| formula | space group | theory | ΔE_f [eV/atom] |
|---|---|---|---|
| ZnCdAl2Ga2O8 | C2/m | PBEsol | -2.04 |
| Hg2Be2SSe3 | P3m1 | TM | -0.37 |
| Li2BaO2 | P-3m1 | HSE06 | -2.07 |
| Y3FeZn2 | P4/mmm | PET-OMat-S (machine-learned potential) | -0.20 |